Calculated properties

[HSE06 on r2SCAN+rVV10 geometries] the 180° domain wall on (100) in polar orthorhombic (Pca21) ZrO2, with the tetragonal pattern kept and the polar layers shifted by half a cell, at -1% biaxial strain across the polar axis (remark: not checked against measurements): calculated band-gap energy (of a single domain, on the supercell's k-mesh) = 5.5 eV, calculated band-gap energy (with the walls, on the supercell's k-mesh) = 5.6 eV, ΔE_VBM relative to a single domain = 0.02 eV, conduction band edge relative to a single domain's = 0.08 eV
[G0W0 from r2SCAN + r2SCAN+rVV10 relaxation energies] monoclinic As2Se3, W_i center (remark: a lower state may be missing; spin-orbit coupling matters here, and is left out; less sure for a partly filled d or f shell; not converged with the cell's size; not checked against measurements): (+2/+1) thermodynamic transition level above the valence band edge = 0.54 eV, (+1/0) thermodynamic transition level above the valence band edge = 1.01 eV, (0/-2) thermodynamic transition level above the valence band edge = 1.66 eV
[RPBE//rev-vdW-DF2] surface reaction Al(CH3)_ad → Al_ad + CH3_ad on Ru(0001) (remark: this method puts whole depositions too far uphill): reaction energy with each species adsorbed separately = 0.72 eV
[DFT (PBEsol)] surface-hydroxylated α-Al2O3(0001) with bridge-bonded OH at an areal density of 15.3 nm⁻², band of the antisymmetric Hf-O stretch of O bonded to two Al and Hf (mixed with the skeletal bend at Al bonded to six O; one mode per cell) at the reacting site after the step O-H* + O-HfCl3* → (O)2HfCl2* + HCl (earlier: HfCl4 binds at O-H and loses Cl as HCl), 1.4 nm² cell (remark: not checked against measurements; the product may have lower forms; less sure, as it couples to atoms that were held): IR band intensity per simulation cell (electric field along the surface normal) = 15 km/mol
[DD-PBE0] interstitial oxygen in amorphous indium gallium oxide (In:Ga = 1:5), at a site where it rests at charge 0 as a peroxide ion, with O bonded to Ga at 1.91 Å, Ga at 2.04 Å, and O bonded to Ga at 2.08 Å, Ga at 2.21 Å (remark: a learned potential made the glass; not checked against measurements, and a related check on crystals missed; a single hole may be bound too weakly; one site in one model; includes a lasting rearrangement of the glass): correlation energy U = -0.68 eV
[optB88-vdW//rev-vdW-DF2] the reaction CH* + O* → OH* + C* on Ir(111) (remark: the same calculation in rev-vdW-DF2 missed its lab check): energy barrier measured from the isolated adsorbed reactants = 1.97 eV
[r2SCAN+rVV10] isolated Mg atom on defective free-standing ML 1T-HfS2 (one V_S, upper S sublayer), where it lands from above, in a periodic sheet of 47 atoms (remark: the spin state depends on the k-mesh): HOMO energy relative to the vacuum level on the atom's side = -4.68 eV, lowest unoccupied level relative to vacuum on the atom side = -4.59 eV
[r2SCAN+rVV10] amorphous SiO2 with 4.1 OH per nm², etch step (*O)3Si(OH) + HF(g) + NH3(g) → (*O)2SiF(OH) + *OH + NH3(g) (HF breaking the Si-O back bond, with NH3 as the proton's relay), at a site where one Si atom starts bonded to O at 1.60, O at 1.63, O at 1.64, O at 1.64 Å, 1.45 nm² cell (remark: one patch of a glass that a learned potential made; one site of one small amorphous model; the surface is metastable, as it has a lower form): zero-point correction to the co-adsorption energy of both molecules before reaction = 0.17 eV, ΔE_ZPE for the reaction, from isolated reactants to isolated products = 0.09 eV
[r2SCAN+rVV10] hydroxylated monoclinic HfO2(-111) with 2.3 terminal and 2.3 bridging OH/nm², reaction O-H* + SiMe3(OEt) → O-SiMe3* + EtOH (first ligand exchange), 1.31 nm² cell (remark: this method missed its lab check on barriers; a higher saddle may lie on the way; other bonds change too): activation energy from an intermediate = 0.88 eV, ETS − E(separated reactants) = -0.54 eV, reverse reaction barrier measured from an intermediate = 0.77 eV, overall reaction barrier, maximum energy rise from any state to a subsequent state, including product desorption = 1.12 eV
[DD-RSH-CAM] rutile MgF2 in P42/mnm, Fe_Mg center (remark: this method missed its lab check on levels): emission FWHM at 300 K for hole capture in charge state 0 = 0.91 eV
[r2SCAN+rVV10] OH/H2O-terminated GaN(0001) (3:1, one ligand on every top Ga) after HCl adsorption at 7.6 nm⁻², 1.05 nm² cell (remark: a rebuilt layer, which a real surface needn't reach; the polar slab has an unscreened field; the starting surface has a lower form): number of broken back bonds per cell = 6
[transition-state theory on r2SCAN+rVV10] amorphous MoO3 slab with a surface OH density of 4.1 per nm², modeling the native oxide on molybdenum, MoOF4 adsorbed, 1.46 nm² cell, gas at 10 Pa (remark: not checked against measurements; one patch of a glass that a learned potential made): lg θeq for molecular adsorption at 250 °C, with no reactions considered = -3.4
[transition-state theory on optB88-vdW//r2SCAN+rVV10] W(110) (clean surface), HfCl4 adsorbed on a full inhibitor layer of butylphosphonic acid (bound by BuPO3H2 → PC4H10O3* + ½ H2; 5.4 per nm²), less one molecule per cell,, 1.48 nm² cell (remark: not checked against measurements; the adsorbed precursor has a lower state, perhaps behind a barrier; the reference layer relaxed to a lower form; with estimated vibrations): Arrhenius E_des for intact molecular desorption at 250 °C = 0.53 eV, base-10 logarithm of the rate constant for desorption of the intact molecule in s⁻¹ at 150 °C = 10.1, base-10 logarithm of the rate constant for desorption of the intact molecule in s⁻¹ at 250 °C = 11.3, base-10 logarithm of the rate constant for desorption of the intact molecule in s⁻¹ at 350 °C = 12.2
[r2SCAN-D4//PBE0-D3(BJ)] gas-phase reaction Si(iPr)4 → SiH(iPr)3 + propene (remark: not checked against measurements): ΔrH(298 K) = 103.4 kJ mol⁻¹
[B2GP-PLYP-D3(BJ)//ωB97X-D3(BJ)] the gas-phase dissociative ionization e⁻ + Ni(vtms)(CO)2 → Ni(CO)2 + SiMe3(vinyl)⁺ + 2 e⁻, vtms: vinyltrimethylsilane (remark: not checked against measurements): thermochemical onset at 0 K = 10.90 eV
[LAK on r2SCAN geometries] amorphous indium zinc oxide with an atomic In:Zn ratio of 1:5, O atom (bonded to 4 Zn; 3.89 Å from the defect) at interstitial H (charge -1; as H on metal; nearest metals Zn at 1.6 Å, Zn at 1.7 Å, Zn at 2.4 Å, Zn at 2.6 Å and Zn at 3.1 Å) (remark: such values missed their lab check; a learned potential made the glass; usually not the lowest form at this charge): C_Q (e²qQ/h) of ¹⁷O = 2.85 MHz
[r2SCAN-D4/SMD//B3LYP-D4] the aqueous cleavage of the B-O bond of B(OH)2-OPO(OH)2 (a cluster model of borophosphosilicate glass) by HF2⁻, 3 further explicit waters, etchant at 1 mol/L, associative path (remark: this method missed its lab check): complexation free energy at 25 °C (reactant complex minus separated reactants) = -43.4 kJ mol⁻¹, ΔG_TS1 referenced to the separate reactants (B–F bond making and H transfer, T = 25 °C) = -11.6 kJ mol⁻¹, G(adduct intermediate) − G(separated reactants) at 25 °C = -43.5 kJ mol⁻¹, Gibbs energy at 25 °C of the second transition state, where the boron–oxygen bond breaks, referenced to infinitely separated reactants = -23.4 kJ mol⁻¹, product-complex free energy at 25 °C, referenced to the free reactants = -49.8 kJ mol⁻¹
[ωB97M-V//ωB97X-D3(BJ)] removal of a neutral NC4H8 fragment from HfCl3(NC4H8)⁺ in vacuum to leave HfCl3⁺, ligand: pyrrolidino (remark: not checked against measurements): D(0 K) = 3.74 eV
[DFT (r2SCAN)] amorphous gallium zinc oxide with an atomic Ga:Zn ratio of 1:5, Zn atom (bonded to 3 O; 2.96 Å from the defect) at interstitial H (charge -1; as a hydroxyl; nearest metals Ga at 2.4 Å, Zn at 2.5 Å, Zn at 2.5 Å, Zn at 2.6 Å and Zn at 3.0 Å) (remark: such values missed their lab check; a learned potential made the glass; it may ionize in a larger cell; metals trap two of the electrons, and in HSE06 such forms are almost never as stable as charge +1; includes a lasting rearrangement of the glass): ⁶⁷Zn NMR quadrupolar coupling parameter C_Q = 54.3 MHz, EFG asymmetry parameter η = 0.28
[RPBE] the asymmetric 43.2° grain boundary (5 -8 4)/(-10 -2 1) (Σ35) in fluorite AuAl2 (remark: not checked against measurements): γGB = 0.82 J/m^2
[DFT-LDA] La-doped tetragonal (P42/nmc) Hf0.5Zr0.5O2 with La on 12.5% of cation sites and compensating vacancies on 3.12% of O sites, clamped to the polar phase's (001) plane at -2% biaxial strain, in its own lowest orientation, one quasi-random Hf14Zr14La4O62 cell (remark: the same calculation in r2SCAN+rVV10 missed its lab check; the tetragonal cell is distorted, and is tetragonal only on average): average low-frequency dielectric constant at constant strain = 29.7, static εr normal to the film (constant strain, C4 axis along the film normal) = 29.0, ε_min^S (static, smallest principal value) = 27.3, intermediate principal component of the static permittivity tensor (clamped) = 29.7, largest principal static relative permittivity ε^S = 32.2
[r2SCAN-D4//ωB97X-D3(BJ)] gas-phase dissociation Al(NMe2)2 → Al(NMe2) + NMe2 (remark: not checked against measurements): D_0 = 2.06 eV
[r2SCAN+rVV10] freestanding rutile-type TiO2 (P42/mnm) nanosheet with (100) faces and a thickness of 6 cation layers, 2×2 cell, with 5 H2O taken up on each face per 54 Å² cell (remark: not checked against measurements): mean QTAIM charge of surface H2O with 1 nearest-neighbour cation = 0.02 e
[r2SCAN-D4//ωB97X-D3(BJ)] reactant complex of the gas-phase oxidative addition Ru(dmbd)(CO)2 + SiH2Cl2 → Ru(SiH2Cl)(dmbd)Cl(CO)2, singlet; dmbd: 2,3-dimethylbutadiene (remark: not checked against measurements): enthalpy at 298 K with respect to the infinitely separated reactants = -121.8 kJ mol⁻¹